crystal; system; theory; remark; result
amorphous InGaZnO4 with 6.9 OH per 100 Å² of surface; "reaction HfCl4 → HfCl3* + Cl* at a full inhibitor layer of (dimethylamino)trimethylsilane (bound by SiMe3(NMe2) + H* → SiC3H9* + C2H7N; 3.4 per nm²), less one molecule per cell,, 1.16 nm² periodic slab model"; rev-vdW-DF2//r²SCAN+rVV10; "not checked against measurements; from a constrained structure, not a true saddle; one patch of a glass that a learned potential made; the slab has a lower form; the top may be a constrained point on the way into the layer"; "energy of the transition state with respect to the separated reactants -0.22 eV; change in transition-state energy on inhibition, inhibited minus uninhibited, most favourable site on each surface 1.29 eV"
amorphous Si3N4 surface with 4.3 NH2 nm⁻² and 4.3 NH nm⁻²; "reaction [C2H3O2]* + RuCp2 → C5H5* + [C2H3O2]Ru(C5H5) (RuCp2 = bis(cyclopentadienyl)ruthenium) at a full inhibitor layer of acetic acid (bound by AcOH + NH2* → C2H3O2* + NH3; 4.3 per nm²), less one molecule per cell,, 1.16 nm² periodic slab model"; HSE06-D3(BJ)//r²SCAN+rVV10; "not checked against measurements; from a constrained structure, not a true saddle; its edge-sharing tetrahedra may be unusually reactive; one patch of a glass that a learned potential made; the slab has a lower form"; "energy of the transition state with respect to the separated reactants 4.21 eV; activation barrier relative to the adsorbed state 5.06 eV"
amorphous HfO2 with 6.7 OH per 100 Å² of surface; "reaction [C4H10O3P]H* + HfCp(NMe2)3 → [C4H10O3P]Hf(C5H5)(NMe2)2* + HNMe2 (HfCp(NMe2)3 = (cyclopentadienyl)tris(dimethylamido)hafnium) at a full inhibitor layer of butylphosphonic acid (bound by BuPO3H2 + OH* → PC4H10O3* + H2O; 3.3 per nm²), 1.19 nm² periodic slab model"; ωB97M-V//r²SCAN+rVV10; "not checked against measurements; one patch of a glass that a learned potential made; the top may be a constrained point on the way into the layer"; energy of the transition state with respect to the separated reactants -0.83 eV
amorphous SiO2 with 4.1 OH per 100 Å² of surface; "reaction O-H* + Hf(NMe2)4 → O-Hf(NMe2)3* + HNMe2 (Hf(NMe2)4 = tetrakis(dimethylamido)hafnium) at a full inhibitor layer of trimethoxy(phenyl)silane (bound by SiPh(OMe)3 + H* → SiC8H11O2* + CH4O; 2.1 per nm²), 1.45 nm² periodic slab model"; HSE06-D3(BJ)//r²SCAN+rVV10; "not checked against measurements; one patch of a glass that a learned potential made; the slab has a lower form; the top may be a constrained point on the way into the layer"; "energy of the transition state with respect to the separated reactants -0.03 eV; activation barrier relative to the adsorbed state 0.88 eV"
pristine Cu(111); "reaction [C4H10N]* + HfCp(NMe2)3 → NMe2* + [C4H10N]Hf(C5H5)(NMe2)2 (HfCp(NMe2)3 = (cyclopentadienyl)tris(dimethylamido)hafnium) at a full inhibitor layer of butylamine (bound by BuNH2 → C4H10N* + ½ H2; 6.1 per nm²), 1.48 nm² periodic slab model"; rev-vdW-DF2//r²SCAN+rVV10; "not checked against measurements; a surface atom is drawn up, over an unknown barrier; an inhibitor lifts off the surface, over an unknown barrier; from a constrained structure, not a true saddle"; "energy of the transition state with respect to the separated reactants 2.40 eV; activation barrier relative to the adsorbed state 2.82 eV"
amorphous Al2O3 with 7.2 OH per 100 Å² of surface; "reaction O-H* + Hf(NMe2)4 → O-Hf(NMe2)3* + HNMe2 (Hf(NMe2)4 = tetrakis(dimethylamido)hafnium) at a full inhibitor layer of bis(dimethylamino)dimethylsilane (bound by SiMe2(NMe2)2 + H* → SiC4H12N* + C2H7N; 1.8 per nm²), less one molecule per cell,, 1.11 nm² periodic slab model"; optB88-vdW//r²SCAN+rVV10; "not checked against measurements; one patch of a glass that a learned potential made; the slab has a lower form"; energy of the transition state with respect to the separated reactants -1.74 eV
bare TiN(100); "reaction Ru(tmm)(CO)3 → Ru(tmm)(CO)2* + CO* (Ru(tmm)(CO)3 = tricarbonyl(trimethylenemethane)ruthenium) at a full inhibitor layer of benzotriazole (bound by benzotriazole → C6H4N3* + ½ H2; 5.0 per nm²), less one molecule per cell,, 1.78 nm² cell"; rev-vdW-DF2//r²SCAN+rVV10; "not checked against measurements; a higher saddle may lie on the way; from a constrained structure, not a true saddle"; "energy of the transition state with respect to the separated reactants 3.02 eV; activation barrier relative to the adsorbed state 3.40 eV; change in transition-state energy on inhibition, inhibited minus uninhibited, most favourable site on each surface 3.32 eV"
pristine W(110); "reaction Hf(NMe2)4 → Hf(NMe2)3* + NMe2* (Hf(NMe2)4 = tetrakis(dimethylamido)hafnium) at a full inhibitor layer of acetic acid (bound by AcOH → C2H3O2* + ½ H2; 7.4 per nm²), less one molecule per cell,, 1.48 nm² periodic slab model"; optB88-vdW//r²SCAN+rVV10; "not checked against measurements; from a constrained structure, not a true saddle; the inhibitors move aside, over an unknown barrier"; "energy of the transition state with respect to the separated reactants 3.40 eV; activation barrier relative to the adsorbed state 4.10 eV; change in transition-state energy on inhibition, inhibited minus uninhibited, most favourable site on each surface 6.36 eV"